First-principles data

Formula, Case, Functional, Remark, Net s spin on the atom (in its PAW sphere) [electrons], Net p spin on the atom (in its PAW sphere) [electrons]
a-In-Zn-O (cation ratio In:Zn = 1:1), "O atom (neighbours Zn at 2.06 Å (which has 4 O), Zn at 2.15 Å (5 O), In at 2.18 Å (6 O), In at 2.28 Å (5 O); 2.84 Å from the defect) at an O vacancy (charge +1; the missing O was bonded to 2 In and 1 Zn; nearest metals In at 1.9 Å, In at 2.0 Å, Zn at 2.1 Å, Zn at 3.4 Å and Zn at 3.4 Å)", HSE06 on r2SCAN geometries, a learned potential made the glass; it may ionize in a larger cell; this form is never the stable one in HSE06, 0.009, 0.065